Simulation summary

We ran r2SCAN+rVV10 on a surface Zr atom (bonded to 6 O, and to F of the adsorbate; 1.3 Å below the adsorbate-free surface's top heavy atom; one of 2 alike) beside reacted SiF4 (split into F3Si (on O and Zr) and F (on Zr)) on bare monoclinic-phase ZrO2 (-111) substrate (0.75 nm⁻² coverage) (remark: other products may be lower) and found that its minimum Zr–O bond length is 2.04 Å, its largest bond length d(Zr–O) is 2.26 Å and its d(Zr–F_ads) is 2.08 Å.